First-principles data

Ba2SbNbO6 (space group P4/mmm) was studied in SCAN (remark: doubtful), where its density of states within about 0.2 eV of the Fermi level equals 0.156 states/eV per atom.
MgLa4HgSe8 (space group I-4) was studied in PBE+D3(BJ), where its mean electron mass equals 0.20 electron masses.
YAl3O6 (space group R3) was studied in TPSS, where its mean electron mass equals 0.44 electron masses.
PbC (space group R-3m) was studied in LDA, where its volume equals 20 Å³ per atom.
Sr3CaHF7 (space group Amm2) was studied in SevenNet-0 (machine-learned potential), where its lowest optical phonon at the zone centre (negative if imaginary) equals 82.71 cm⁻¹.
Within LDA, TiSi3O8 (space group P3m1) ((10-10)-plane biaxial strain: +3%) (remark: doubtful) is found to have a mean electron mass of 5.07 electron masses.
Within PBE, BaCo2SbAsO8 (space group R3) is found to have a net moment of 0.5 μB per atom.
When BiFeO3 (perovskite) is measured, the saturation moment per atom is 0.01 μB (in a saturating field, 5 K, weak ferromagnetism of canted antiferromagnet, epitaxial film, SQUID magnetometry). rhombohedral BiFeO3 (space group R3c) (under biaxial strain of +1.5% in the (0001) plane, other dimensions fixed) was studied in PBE+U, where its net moment equals 0.0 μB per atom.